{"compound": "fluorinated monoclinic HfO2(-111), with 18.3 F per nm²", "system": "surface Hf atom (bonded to 4 F and 4 O; 2.2 Å below the adsorbate-free surface's top heavy atom; one of 2 alike) beside reacted SF4 (split into F3S (with no bond to the surface) and F (on Hf)), coverage 0.76 per nm²", "method": "PBEsol ΔSCF on r2SCAN+rVV10 geometries", "remark": "its lab check passed, but had no case like this; the surface is metastable, as it has a lower form; its calibration, in a metal, may not carry over; other products may be lower; less sure for a transition metal in a compound", "core-level Hf 4f7/2 binding energy (from the vacuum level of the adsorbate-free surface, calibrated to one measured line) [eV]": 24.22}